Calculated properties

CuMg2GaSe4 (space group I-42m) was studied in r2SCAN meta-GGA, where its lattice thermal conductivity in its best direction at 300 K by the Boltzmann equation in r2SCAN equals 5.88 W/(m K).
Within r2SCAN meta-GGA, Ca3BiMn4O12 (space group Pm) is found to have a density of 5.76 g/cm³, an energy above competing phases of 13 meV/atom, a cohesive energy of 5.17 eV/atom and a states at Fermi level of 0.12 per eV per atom.
Ba2TiOF6 (space group Cc) was studied in r2SCAN+U+rVV10, where its formation energy equals -3.90 eV/atom.
Within linear response in PBEsol, Sc4Se3S (space group Cmmm) is found to have an electron-phonon coupling λ of 0.46.
Within r2SCAN meta-GGA, Mo2C (space group I4/mcm) is found to have a volume of 11.7 Å³/atom.
Within HSE06 hybrid DFT, La3NbO7 (lanthanum niobium oxide) (space group Cmcm) is found to have a net magnetic moment of 0.00 μB/atom.
La4Cu (space group I4/m) was studied in DFT (PBEsol), where its formation energy equals -0.03 eV/atom.
Within HSE06+D3, LaI2Br (space group Cmcm) is found to have a calculated least direct gap of 3.23 eV, a density of 5.62 g/cm³ and an energy above competing phases of 9 meV/atom.
Within r2SCAN meta-GGA, BiCuPdSe3 (space group P212121) is found to have a shear modulus of 18 GPa and a Young's modulus of 48 GPa.
Within r2SCAN+rVV10, the (112) face of Ca-Pd compound Ca2Pd3 (space group Immm) is found to have a work function of 3.56 eV.
AgAl3As2Te2 (space group P-4m2) (temperature: 300) was studied in Boltzmann equation in PBEsol, where its mean lattice thermal conductivity at 300 K by the Boltzmann equation in PBEsol equals 3.10 W/(m K), its lattice thermal conductivity in its worst direction at 300 K by the Boltzmann equation in PBEsol equals 1.41 W/(m K), its ratio of the best direction's lattice thermal conductivity to the worst's at 300 K by the Boltzmann equation in PBEsol equals 2.79, its mean width of the phonons, as a share of their frequency, at 300 K by the Boltzmann equation in PBEsol equals 2.04 % and its share of the lattice thermal conductivity that is tunnelling between modes at 300 K by the Boltzmann equation in PBEsol equals 2.77 %.
Within r2SCAN meta-GGA, the Ta-Mn compound Ta5Mn3 (space group P-4m2) is found to have a volume of 16.4 Å³/atom.
La2PbHO (space group I-4m2) was studied in r2SCAN+rVV10, where its shear modulus equals 33 GPa and its Young's modulus equals 86 GPa.
Within r2SCAN meta-GGA, Ti3BiTe (titanium bismuth telluride) (space group P4/nmm) is found to have a bulk modulus of 36 GPa.
ThHfN2 (thorium hafnium nitride) (space group R-3m) was studied in r2SCAN meta-GGA, where its calculated band gap equals 0.00 eV.
Within r2SCAN meta-GGA, Ca2AgTaO6 (calcium silver tantalum oxide) (space group P21/m) is found to have a density of 5.99 g/cm³, an energy above competing phases of 62 meV/atom and a cohesive energy of 5.68 eV/atom.